{"compound": "gaseous Mo(OMe)⁺", "system": "quintet, cation of: methoxomolybdenum", "method": "ωB97X-D3(BJ)", "zero-point energy [eV]": 1.111, "lowest harmonic wavenumber [cm-1]": 63, "highest harmonic wavenumber [cm-1]": 3184}
{"compound": "gaseous CoCl2(NHMe2)⁻", "system": "triplet, in loosely held pieces, anion of: dichloro(dimethylamine)cobalt", "method": "ωB97X-D3(BJ)", "zero-point energy [eV]": 2.606}
{"compound": "gaseous CHI2⁺", "system": "singlet, cation of: diiodomethyl radical", "method": "ωB97X-D3(BJ)", "zero-point energy [eV]": 0.419}
{"compound": "gaseous SnMe2", "system": "name: dimethyltin", "method": "ωB97X-D3(BJ)", "zero-point energy [eV]": 1.908}